Calculated properties

Compound & Space group & Method & Result \\
\hline
Y3Rh2Ge3 & Cmcm & r2SCAN & avg. Bader charge (Y) 1.68 e; avg. Bader charge (Rh) -1.22 e; avg. Bader charge (Ge) -0.87 e \\
RhFeHf$_{2}$ & No. 225 & r2SCAN & formation energy -0.53 eV atom⁻¹ \\
V$_{2}$O$_{9}$Se$_{2}$ & No. 14 & r²SCAN+rVV10 & electron band mass 6.00 m0 \\
Pd$_{2}$Se$_{3}$ & No. 60 & r2SCAN & ⟨V$_{Bader}$⟩(Pd) 16.6 Å³; ⟨V$_{Bader}$⟩(Se) 21.8 Å³ \\